First-principles data

| Compound | Space group | Case | Theory | Result |
|---|---|---|---|---|
| chalcopyrite AIS | - | n-type conduction | HSE06+SOC | Seebeck coefficient S at T = 900 K and doping concentration 1e+18 cm⁻³ -414 μV/K; Seebeck coefficient S at T = 900 K and doping concentration 1e+19 cm⁻³ -224 μV/K; Seebeck coefficient S at T = 900 K and doping concentration 1e+20 cm⁻³ -82 μV/K |
| Ti4C3N | R-3m, #166 | - | r²SCAN | ħω_p 4.4 eV; root mean square electron velocity on the Fermi surface 0.67 ×10⁶ m/s; electronic density of states N(EF) for both spin directions 0.16 per eV per atom; electron–phonon coupling constant λ 0.25; transport electron-phonon coupling constant 0.31; phonon energy at 50% of the integrated transport EPC strength λtr 45 meV |